Calculated properties

formula, space group, case, method, remark, formation energy [eV]
Sn₂GeSi₉, "P31m, trigonal", "neutral silicon vacancy (next to 1 Ge, 1 Si and 2 Sn), 36-atom cell, chemical potentials of the pure elements", PBEsol, doubtful, 1.34